First-principles data

CeLaZn4 in Imm2, -1.5% biaxial strain in the (001) plane by GGA-PBEsol → largest atomic spin magnetic moment 0.296 μB, elastic strain energy 2.363 meV/atom, average in-plane stress (σ_xx + σ_yy)/2 (tensile > 0) -1.135 GPa